Simulation summary

When the third transition state in the aqueous cleavage of the Nb-N bond of NbO(OH)2-NHNbO(OH)2 (a cluster model of the oxidised surface of a nitride of Nb) by HF2⁻ (3 further explicit waters, etchant at 1 mol/L, a path on which the metal first binds the new group; at this point: Nb-N breaks) is calculated with B3LYP-D4/C-PCM (remark: the vibrations don't confirm a saddle), the length of the Nb–N bond to the leaving group is 3.409 Å and the unsigned wavenumber of the imaginary mode is 29 cm⁻¹.